compound  space group  system  theory  remark  result  experiment
Cd5SeTe4  Imm2, orthorhombic  -  r²SCAN  -  E_form -0.6 eV atom⁻¹  -
MoTe2  P2_1/m, monoclinic  2D slab, 2 layers  r2SCAN+D3(BJ)  doubtful: the average over energy may be far from the value at the Fermi level itself, and can even change the other way  mean density of states in a window of roughly ±0.2 eV centred on EF 0.192 states/eV per atom  -
As3Ga2In  P-4m2, tetragonal  neutral Ga_As defect (site 2 of 3), 24-atom cell  r²SCAN  -  average outward displacement of the defect's nearest neighbors 0.013 Å; maximum change in position of a host atom 0.084 Å  -
BiIn2SbTe6  Pm, monoclinic  2D slab, 2 layers  r2SCAN+D3(BJ)  -  cleavage energy Ecl 0.3 J/m2  -
HfS3Se7Sn4  P3m1, trigonal  neutral S_Se defect (site 3 of 7), 45-atom cell  r2SCAN+D3(BJ)  -  average outward displacement of the defect's nearest neighbors -0.040 Å; maximum change in position of a host atom 0.042 Å  -
HfInRhRu  F-43m, cubic  neutral V_Hf defect, 32-atom cell  HSE06  -  mean density of states in a window of roughly ±0.4 eV centred on EF 0.279 states/eV per atom  -
Ir3Ni  -  (100) surface slab, about 8 Å thick, with Pt for the outermost Ir  r²SCAN  -  calculated E_gap 0.0 eV  -
Cd2Pb3S5  C2/m, monoclinic  In_Pb defect (site 1 of 2), 1 in 9  PET-OMat-S (machine-learned potential)  -  substitutional energy 0.2 eV  -
F2Fe2OSe2Sr2(100) surface  I4/mmm, tetragonal  8.0 Å film  PBEsol  -  work function φ 3.5 eV  -
Al2Ga3InN6  P31m, trigonal  C_N defect (next to 1 Al and 3 Ga), 1 in 18  PBEsol  -  substitutional energy 4.0 eV  -
AlSb2Ti5  I4/mcm, tetragonal  -  BEEF-vdW  -  mean density of states in a window of roughly ±0.4 eV centred on EF 0.969 states/eV per atom  -
SnO  Pca21  -  rev-vdW-DF2  -  harmonic average of the effective mass of holes over crystal directions 0.873 mₑ  -
Be3Te4Zn  P-43m, cubic  -  PBEsol  -  bulk modulus 58 GPa  -
Cu2InRh  I-4m2, tetragonal  neutral Cu_Rh defect, 32-atom cell, from the pure elements  HSE06  doubtful: it includes the strain energy of another functional's geometry  E_f 0.8 eV  -
As4Ga5P(100) surface  I-4m2, tetragonal  4.0 Å film  HSE06  -  EA 3.4 eV  -
chalcopyrite CuInS2  I-42d, tetragonal  Zr_Cu defect, 1 in 8  PET-OMat-S (machine-learned potential)  -  substitutional energy 0.3 eV  -
MgZn3O4  I4/mmm  neutral Mg vacancy, 40-atom cell  r²SCAN  -  average outward displacement of the defect's nearest neighbors 0.159 Å; maximum change in position of a host atom 0.180 Å  -
BaAuIn3  I4mm  (100) surface, 9.5 Å film  HSE06  -  calculated E_gap 0.0 eV  -
Ba2ZrTiN4  P4mm  O substituting for N (next to 1 Zr), 1 in 16  PBEsol+U  doubtful  M_tot per cell 0.333 μ_B; largest atomic spin magnetic moment 0.034 μ_B  -
Ba3MgSe8Y3  R-3m, rhombohedral  neutral Mg_Se defect (6-fold site), 30-atom cell, from the pure elements  r2SCAN+SOC  doubtful: it includes the strain energy of another functional's geometry  E_f 6.9 eV  -
Cu2ZnSiSe4  Pmn21  Ge substituting for Cu, 1 in 8  r²SCAN  -  substitutional energy 2.5 eV  -
In5GaN4As2  P1  P substituting for As (next to 1 Ga and 3 In), 1 in 4  SG4  -  mean density of states in a window of roughly ±0.4 eV centred on EF 0.070 states/eV per atom  -
Rh5TiZn2  I4/mmm, tetragonal  neutral Ti_Zn defect, 32-atom cell  r²SCAN  -  mean density of states in a window of roughly ±0.4 eV centred on EF 0.601 states/eV per atom  -
FeO4V  I-4m2, tetragonal  W_V defect, 1 in 4  HSE06  doubtful: the run may have ended in a false, metastable or unconverged electronic or spin state  calculated largest eigenvalue gap in the neighborhood of the Fermi level 3.296 eV; calculated HOMO-LUMO energy gap ΔEHL 0.000 eV; M_tot per cell 0.000 μ_B  undoped FeO4V (phase I, P-1): band gap 2.1 eV
Sc2TiSnN  P4/mmm  -  N12  -  mean density of states in a window of roughly ±0.4 eV centred on EF 0.846 states/eV per atom  -
Cl4NaOTa  -  neutral V_Ta defect in a sheet, 28-atom cell  LDA  -  EA 7.5 eV  -
TaNbC2  P31m  neutral Nb-on-Ta antisite (3-fold site), 36-atom cell  rMS-RPBEl  -  mean density of states in a window of roughly ±0.4 eV centred on EF 0.497 states/eV per atom  -
Cl5Cs2FIr(100) surface  I4mm, tetragonal  14.2 Å film  HSE03  -  magnetization M 0.1 μ_B/atom  -
In2O6VZn  P1, triclinic  Se_O defect (site 3 of 6), 1 in 18  r2SCAN+D3(BJ)-ATM  -  M_tot per cell 3 μ_B; largest atomic spin magnetic moment 0.809 μ_B  -
Al2OTi6  Fm-3m, cubic  neutral V_Al defect, 36-atom cell  HSE06  -  calculated HOMO-LUMO energy gap ΔEHL 0.000 eV  -
Sn2Ge7Si3  Cm  Al substituting for Si (next to 2 Ge and 2 Si), 16.7% Al  r²SCAN  -  lattice constant a 15.29 Å; lattice parameter b 4.028 Å; lattice parameter c 9.760 Å; doped-site bond distance d_avg, averaged over the 4 nearest neighbours 2.500 Å; relative change in mean atomic volume 0.614 %  -
Rb2NaAs  P63/mmc  Sn substituting for As, 1 in 8  HSE06  doubtful: it includes the strain energy of another functional's geometry  substitutional energy 1.7 eV  -